Simulation summary

## monoclinic AlPO4 (aluminum phosphate) (P2_1)
r²SCAN+rVV10 results
net magnetic moment: 0.00 μB/atom

## FeCoBeAl (P4mm)
r2SCAN results
largest atomic moment: 2.54 μB
magnetisation: 0.66 T
size of the spin polarisation at Fermi level: 31 %
lead of parallel spins over the best other order: 34.3 meV per magnetic atom

## triclinic Tl3InSe3 (P-1)
r²SCAN+rVV10 results
calculated band gap: 1.08 eV

## cubic Mg3TiNi8Ga3Ge (Pm-3m)
r2SCAN results
net magnetic moment: 0.00 μB/atom